Task: estimate the GGA-PBEsol result for In₄AsSb₃ (Amm2).
Answer: cell volume per atom 33.0 A^3/atom

Task: estimate the GGA-PBEsol result for In₂HfBr₂I₄ (C2/m) (biaxially strained by +1.5% in the (100) plane).
Answer: energy relative to the unstrained structure 1.352 meV atom⁻¹ and mean in-plane stress σ∥ (positive = tensile) 0.401 GPa

Q: What does r²SCAN give for Ni3In2Te2 (C2/m) (+1.5% biaxial strain in the (100) plane)?
A: The length of lattice vector a is 12.19 Å, the lattice constant b is 4.011 Å, the unit-cell edge length c is 6.506 Å, the mass per unit volume is 7.968 g/cc, the avg. NN distance rNN is 2.556 Å and the shortest bond length from In to its first coordination sphere is 2.677 Å.

Q: What does PET-OMat-S (machine-learned potential) give for MnIr₃Ga₄ (Im3̄m) (remark: not the ground state)?
A: The cell volume per atom is 13.9 A^3/atom.

Task: estimate the HSE result for Y₂AuPd₃ (P4mm) (uniaxial strain ε = +1% along [100]) (remark: doubtful).
Answer: density of electronic states g(E) within roughly 0.2 eV on either side of the Fermi level 0.311 states/eV per atom

Q: What does HSE06+D3(BJ) give for Ti₃STe₅ (P3m1) (ε_biax = +3% in the (0001) plane, all other strains zero)?
A: The density of electronic states g(E) within roughly 0.2 eV on either side of the Fermi level is 0.212 states/eV per atom.

Q: What does DFT-LDA give for LuScSi₂ (Amm2)?
A: The density of electronic states g(E) within roughly 0.2 eV on either side of the Fermi level is 0.517 states/eV per atom and the average Fermi velocity is 4.416 10⁵ m/s.

Q: What does GGA-PBEsol give for Ti₄AlSnC₂ (P6̄m2)?
A: The density of electronic states g(E) within roughly 0.2 eV on either side of the Fermi level is 0.352 states/eV per atom.